Calculated properties

Mo3MnIr12 [P-6m2, No. 187], double counting: fixed, bands: r2scan, kelvin: 600; r2SCAN+DMFT at 600 K with a fixed double counting, paramagnetic; energy gap from paramagnetic DMFT: 0.0 eV; DMFT instantaneous local magnetic moment: 3.26 μB
SrLaMnRhO6 [R3, No. 146], couplings: orders-hse06, transition: Curie, tesla: 5; HSE06 fit to orders, Monte Carlo; HSE06 Curie temperature by total-energy mapping: 87 K
SrMgFe2 [Cmcm, No. 63]; DFT (r2SCAN); crystal density: 3.80 g cm⁻³; E_compound − E_competing phases: 229 meV atom⁻¹; crystal binding energy relative to isolated atoms: 3.02 eV atom⁻¹; D(EF): 0.70 per eV per atom
FeGe [P4/mmm, No. 123]; DFT (r2SCAN); magnetic polarization (J = μ_0M) from r2SCAN: 0.00 T
AuGaSiF6 [P2, No. 3]; DFT (r2SCAN); E_f: -2.7 eV atom⁻¹
CuTi2SbO6 [P-3, No. 147]; r2SCAN+rVV10; total magnetic moment per atom: 0.0 μ_B/atom
Mo2SeS3 [P3m1, No. 156]; r2SCAN+rVV10 (remark: the crystal is unstable); energy released on O2 uptake: 4.29 eV per molecule
PtAlO2 [R-3m, No. 166]; the RPA on the volume (on r2SCAN's orbitals); RPA equilibrium volume: 10.46 Å3/atom
AuSb4P5 [P-1, No. 2]; r2SCAN+rVV10; V/N: 24 Å3/atom
YTi2N2 [Immm]; DFT (r2SCAN); V/N: 14 Å3/atom
SrMg2Sb2 [P-3m1, No. 164]; AFQMC on cohesion (with the RPA's size correction); E_coh (AFQMC): 3.03 eV atom⁻¹; proportion of the cohesion energy arising from correlation effects: 42 %
BaLaSbO5 [P4_2/n, No. 86], nonmagnetic calculation; DFT (r2SCAN); crystal density: 6.28 g cm⁻³; crystal binding energy relative to isolated atoms: 5.40 eV atom⁻¹
rutile SnO2 [P42/mnm], (310) surface; DFT (r2SCAN); surface energy: 1.6 J/m²
YMnCo4 [F-43m, No. 216]; DFT (r2SCAN); V/N: 14 Å3/atom
BiSbSe4 [P-1]; r2SCAN+rVV10; E_compound − E_competing phases: 10 meV atom⁻¹
CsMgF3 [Pm-3m, No. 221], (211) surface, differently terminated; DFT (r2SCAN) (remark: may be polar); surface energy: 1.3 J/m²
Zr10RhSnSb4 [I422, No. 97]; DFT (r2SCAN); V/N: 22 Å3/atom
Ba9Nb7O24 [R-3, No. 148]; a learned potential, on a structure that the potential relaxed and DFT didn't; MLIP-relaxed volume (no DFT relaxation): 14.37 Å3/atom; MLIP formation energy (MLIP-relaxed structure, no DFT relaxation): -3.093 eV atom⁻¹; MLP-predicted formation energy with respect to competing phases for a structure relaxed by the MLP only, without DFT: 76 meV atom⁻¹
Ba3Ir2O9 [P63/mmc]; DFT (r2SCAN); elastic shear modulus: 36 GPa; Young's modulus E: 94 GPa
SrNiN [Pnma, No. 62]; DFT (r2SCAN); calculated band gap: 0.0 eV
Gd2UHfO8 [Pmm2, No. 25]; hybrid DFT (HSE06); calculated band gap: 2.6 eV
Sr2LaScO5 [C2/c, No. 15]; DFT (r2SCAN); V/N: 16 Å3/atom
CaNiPd6 [Fm-3m, No. 225], double counting: fixed, bands: pbesol, kelvin: 600; PBEsol+DMFT at 600 K with a fixed double counting, paramagnetic; energy gap from paramagnetic DMFT: 0.0 eV; mass renormalisation factor within DMFT: 1.33; DMFT Sommerfeld coefficient per mole of formula units: 26.8 mJ/(mol K²); largest dynamically screened local magnetic moment along a single axis in the paramagnetic phase (DMFT): 0.61 μB; maximum DMFT instantaneous local moment √⟨m_z²⟩: 1.06 μB
Gd2MoO5 [P4/m, No. 83]; DFT (r2SCAN) (remark: the magnetic order is undecided); maximum on-site magnetic moment: 6.88 μB; volume magnetization μ0M: 0.00 T; energy gain of the FM state over the most stable alternative spin configuration: -3 meV per magnetic atom